DFT results

[GLLB-SC] hexagonal C1 Ge1 (P-6m2): theoretical band gap = 1.00 eV